Simulation summary

formula, system, theory, remark, result
bcc Mo Σ7(321)[1̄11] symmetric tilt GB with Cl solute, "interstitial site, solute coverage 2.69 atoms/nm²", LAK + Landauer transport, the same calculation in r2SCAN missed its lab check on pure metals' clean boundaries; may not be converged, specific resistance added to the clean boundary's 0.383 fΩ m²; specific resistance 1.19 fΩ m²; mean electron reflection probability 57.6 %; Landauer conductance per area 0.4856 ×10¹⁵ S/m²
interstitial C at the (10 6̄ 4̄ 1)/(8 6̄ 2̄ 9̄) asymmetric grain boundary (70°) of hcp Ru, "site at rank 39 of 94 in descending stability according to a machine-learned interatomic potential, solute atoms per area 0.99 nm⁻²", r2SCAN + Landauer transport, this method missed its lab check on pure metals' clean boundaries, specific resistance added to the clean boundary's 0.055 fΩ m²; specific resistance 0.814 fΩ m²; mean electron reflection probability (incident from the (10 -6 -4 1) grain) 53.4 %; mean electron reflection probability (incident from the (8 -6 -2 -9) grain) 59.0 %; Landauer conductance per area 0.6906 ×10¹⁵ S/m²
Ta-decorated Σ11 (113)[11̄0] STGB of FCC Cu, "substitutional at Cu site, 1.18 solute atoms/nm²", PBEsol + Landauer transport, the same calculation in r2SCAN missed its lab check on pure metals' clean boundaries; may not be converged, specific resistance added to the clean boundary's 0.291 fΩ m²; specific resistance 0.357 fΩ m²; mean electron reflection probability 28.9 %; Landauer conductance per area 0.8090 ×10¹⁵ S/m²
interstitial O at the Σ3 (111)[11̄0] symmetric tilt grain boundary in CsCl-type NiAl, solute coverage 7.04 atoms/nm², LAK + Landauer transport, the same calculation in r2SCAN missed its lab check on pure metals' clean boundaries; may not be converged, specific resistance added to the clean boundary's 0.248 fΩ m²; specific resistance 0.966 fΩ m²; mean electron reflection probability 51.0 %; Landauer conductance per area 0.5284 ×10¹⁵ S/m²